First-principles data

| formula | space group | system | functional | computed energy gap [eV] | lab value |
|---|---|---|---|---|---|
| cadmium telluride (CdTe) | - | under biaxial strain of -1% in the (001) plane | WC | 0.61 | unstrained CdTe (F-43m): band gap = 1.5 eV (bulk) |
| Al₂AsSb | P3m1 | - | MS2 | 0.87 | - |
| GeSi₂N₄ | Pm | -2.4% equibiaxial strain in (100), other strain components zero | HSE06@PBE | 5.38 | - |
| SrCuOSe | Cmcm | - | PBE | 0.00 | - |